Calculated properties

Within r2SCAN+U+rVV10, a (20$\bar{1}$) slab of V$_2$W$_2$O$_{11}$ (vanadium tungsten oxide) (C2/m) is found to have a surface energy of 0.64 J m⁻². Within r2SCAN+rVV10, a (101) slab of Sr$_2$MgHgP$_2$F$_2$ (P$\bar{4}$m2) is found to have a surface energy of 0.89 J m⁻².